DFT results

the reaction SiHCl3* → SiCl3* + H* on Si-terminated tetragonal WSi2(112) precovered with 9.6 CO per nm², 1.24 nm² cell; r2SCAN+rVV10//rev-vdW-DF2 (remark: the same calculation in rev-vdW-DF2 missed its lab check on clean surfaces' barriers; the surface itself rearranges; the layer rearranges into a lower form than its reference; the layer has a lower arrangement that the search missed; the barrier may be far too high, as the path may not begin at the reactant's lowest pose; the saddle has no imaginary mode on a rigid slab; a structure isn't fully relaxed; counts from the reactant's rearranged layer; the top may be too high, as its layer is in a higher form than the reactant's; the search may have missed a lower arrangement of the layer; may include a further rebuilding of the surface; the layer is metastable; the saddle is mainly another motion than the bond's breaking); E_a from the adsorbed reactant: 1.68 eV
C₂H₅ on a C54 TiSi₂(131) surface terminated by both Si and Ti atoms (indexed with a < b < c); rev-vdW-DF2; shortest C–Si bond length between adsorbate and surface: 1.95 Å; shortest C–Ti bond length between adsorbate and surface: 2.59 Å; maximum C–H bond distance in the adsorbate: 1.12 Å; C-C bond length of the adsorbed species: 1.53 Å